Computed values

## reaction Mo(CH2CHCH2)Cp(CO)2* → MoCp(CO)2* + CH2CHCH2* on Mo(321) precovered with 1.8 (Cp) per nm², slab area 1.67 × 10⁻¹⁴ cm² per cell
RPBE//rev-vdW-DF2 results
remark: the barrier may be far too high, as the path may not begin at the reactant's lowest pose; the clean surface was searched harder than the layer; DFT didn't follow the whole path; the clean surface's value is doubtful
ΔE<sub>TS</sub> relative to the clean surface (gas-phase reference for both): 0.94 eV